DFT results

## ordered ZnSe0.5S0.5 (P-4m2), sulfur vacancy
DD-RSH-CAM results
E(2+/0) - E_VBM: 1.87 eV
E_CBM - E(2+/0): 1.51 eV
E(0/-) - E_VBM: 2.91 eV
E_CBM - E(0/-): 0.47 eV
E(-/2-) - E_VBM: 3.07 eV
E_CBM - E(-/2-): 0.31 eV

## olivine-type Ca2SiSe4, substitutional phosphorus impurity at the silicon site
r2SCAN+rVV10 with HSE06 band edges results
E(+/0) - E_VBM: 1.96 eV
E_CBM - E(+/0): 1.49 eV
E(0/-) - E_VBM: 2.26 eV
E_CBM - E(0/-): 1.20 eV

## alpha-strontium cyanamide (Pnma), substitutional yttrium impurity at the strontium site, at the chemical potential limit most favorable to the defect
r2SCAN with HSE06 band edges results
remark: further charges may be stable
defect formation energy E^f for a mid-gap Fermi level: 0.22 eV

## Ca2BiO6As (Cmc2_1), substitutional silicon impurity at the arsenic site
r2SCAN with HSE06 band edges results
remark: further charges may be stable
E(0/-) - E_VBM: 0.99 eV
E_CBM - E(0/-): 3.54 eV